DFT results

According to r2SCAN meta-GGA, K2UMoO12I2 (space group P21/c, no. 14) has a distance to the next valence band of 0.00 eV. At the r2SCAN+rVV10 level, monoclinic Tl$_5$I$_3$Br$_2$ (space group C2/m) shows a distance to the next valence band of 0.44 eV. At the r2SCAN+rVV10 level, monoclinic Ba$_2$MgAl$_2$As$_4$ (space group C2/m) shows a distance to the next valence band of 1.04 eV. According to r2SCAN+rVV10, triclinic C$_{12}$H$_{11}$NO$_6$ (space group P$\bar{1}$) has a distance to the next valence band of 0.00 eV. At the r2SCAN meta-GGA level, tetragonal BaHfOS$_2$ (space group P4/mmm) shows a distance to the next valence band of 0.00 eV. At the r2SCAN meta-GGA level, monoclinic Na$_4$ZnO$_3$ (space group Cc) shows a distance to the next valence band of 0.00 eV. According to r2SCAN meta-GGA, Ag5InF8 (space group C2/m) has a distance to the next valence band of 0.01 eV. At the r2SCAN+rVV10 level, C13H8AgF3N2O3S2 (space group P-1) shows a distance to the next valence band of 0.12 eV. According to r2SCAN+rVV10, rhombohedral K$_3$CeTm$_3$S$_8$ (space group R$\bar{3}$m) has a distance to the next valence band of 0.00 eV. At the r2SCAN meta-GGA level, Cs3Pb2PaO6 (space group P-3m1) shows a distance to the next valence band of 0.19 eV. At the r2SCAN+rVV10 level, monoclinic Na$_3$Ba$_2$PaS$_6$ (space group C2/m) shows a distance to the next valence band of 0.13 eV. At the r2SCAN meta-GGA level, rhombohedral Ba$_2$CaB$_6$O$_{12}$ (space group R$\bar{3}$) shows a distance to the next valence band of 0.11 eV.